Simulation summary

When MoCs2S4 [Pnma, no. 62] is calculated with r2SCAN and r2SCAN+rVV10, the ε_s is 6.5.
When conduction electrons in Ruddlesden-Popper TiSr2O4 is calculated with r2SCAN+SOC, the thermoelectric power (TEP) at 600 K with doping of 1e+18 per cubic centimetre is -604 uV/K, the thermoelectric power (TEP) at 600 K with doping of 1e+19 per cubic centimetre is -406 uV/K, the thermoelectric power (TEP) at 600 K with doping of 1e+20 per cubic centimetre is -208 uV/K and the thermoelectric power (TEP) at 600 K with doping of 1e+21 per cubic centimetre is -43 uV/K.
When thortveitite-type Mn2As2O7 is calculated with hybrid DFT (HSE06), the ε_∞ is 3.25, the refractive index is 1.80, the double refraction is 0.029, the below-gap reflectance is 0.082 and the α_el is 14.3 Å³ per formula unit.
We ran r2SCAN+U on Cr2Ba3O8 [C2, no. 5] and found that its enthalpy of formation is -2.69 eV/atom.
When p-type transport in CdO [P63mc, no. 186] is calculated with r2SCAN+SOC (remark: The undoped crystal's own electrons and holes change the coefficient by 10 μV/K or more up to 10¹⁹ per cm³ at 300 K, up to 10²⁰ at 600 K and up to 10²⁰ at 900 K, and the second set's often at heavier doping and lower temperature too. Those values, of which some even have their sign reversed, hang on the gap, and on giving electrons and holes the same relaxation time. r2SCAN usually makes a gap too narrow. HSE06 gives these bands a gap of 1.03 eV), the thermoelectric power (TEP) at 900 K with doping of 1e+18 per cubic centimetre is -93 uV/K, the thermoelectric power (TEP) at 900 K with doping of 1e+19 per cubic centimetre is -79 uV/K, the thermoelectric power (TEP) at 900 K with doping of 1e+20 per cubic centimetre is 135 uV/K and the thermoelectric power (TEP) at 900 K with doping of 1e+21 per cubic centimetre is 210 uV/K.
We ran r2SCAN+SOC on p-type transport in HoTlS2 [R-3m, no. 166] and found that its max. power factor/τ (T = 300 K) is 2.9 ×10¹⁰ W/(m K² s), its max. power factor/τ (T = 600 K) is 8.0 ×10¹⁰ W/(m K² s) and its max. power factor/τ (T = 900 K) is 15 ×10¹⁰ W/(m K² s).
When AlInO3 [Pnma, no. 62] is calculated with DFT (r2SCAN), the root-mean-square displacement of In along one axis at 0 K is 0.033 Å, the root-mean-square displacement of Al along one axis at 0 K is 0.042 Å and the root-mean-square displacement of O along one axis at 0 K is 0.051 Å.
When Bi2Ca2Se5 [P-3m1, no. 164] (calculated at 300 K) is calculated with r2SCAN+rVV10, the wavenumber below which modes carry 50% of the heat in a polycrystal with 100 nm grains is 51 cm^-1 and the wavenumber below which modes carry 90% of the heat in a polycrystal with 100 nm grains is 137 cm^-1.
When Hf3Cu4Si2 [P-62m] is calculated with PBEsol+SOC, the electron–phonon coupling constant λ is 0.29, the partial λ of the lowest three phonon branches relative to λ_tot is 20 %, the superconducting transition temperature is 0.00 K, the anisotropic superconducting transition temperature is 0.00 K, the electronic heat capacity coefficient renormalised by electron-phonon coupling is 11 mJ/(K² mol of formula units) and the sum of the spin-up and spin-down DOS at the Fermi energy is 0.41 per eV per atom.
We ran DFT (r2SCAN) on MgRbPO4 [Pnma, no. 62] and found that its theoretical E_gap is 4.94 eV.
When CoMnTiSi [F-43m, no. 216] is calculated with DFT (r2SCAN), the C11 is 456 GPa, the C12 is 131 GPa and the C44 is 149 GPa.
We ran DFT (r2SCAN) on NbMg2N3 [C2/c, no. 15] and found that its enthalpy of formation is -1.24 eV/atom.
When conduction electrons in Sn2Pd2NbY [Pmn21, no. 31] is calculated with HSE06+SOC, the thermoelectric power (TEP) at 300 K with doping of 1e+18 per cubic centimetre is -508 uV/K, the thermoelectric power (TEP) at 300 K with doping of 1e+19 per cubic centimetre is -315 uV/K, the thermoelectric power (TEP) at 300 K with doping of 1e+20 per cubic centimetre is -148 uV/K and the thermoelectric power (TEP) at 300 K with doping of 1e+21 per cubic centimetre is -42 uV/K.
When beta-VO(SO4) [Pnma] is calculated with r2SCAN+U, the mean onsite force constant of the vanadium atoms is 477 N/m, the mean onsite force constant of the sulfur atoms is 1214 N/m and the mean onsite force constant of the oxygen atoms is 362 N/m.
We ran DFT (r2SCAN) on AuF4 [Fdd2] and found that its F_vib including zero-point energy at 50 K is 50 meV/atom, its F_vib including zero-point energy at 100 K is 46 meV/atom, its F_vib including zero-point energy at 200 K is 30 meV/atom, its F_vib including zero-point energy at 298 K is 6 meV/atom, its F_vib including zero-point energy at 600 K is -109 meV/atom and its F_vib including zero-point energy at 1000 K is -318 meV/atom.
We ran DFT (r2SCAN) on TiP2S6 [Fdd2, no. 43] (calculated at 300 K) and found that its wavenumber below which modes carry 50% of the heat in a polycrystal with 100 nm grains is 42 cm^-1 and its wavenumber below which modes carry 90% of the heat in a polycrystal with 100 nm grains is 115 cm^-1.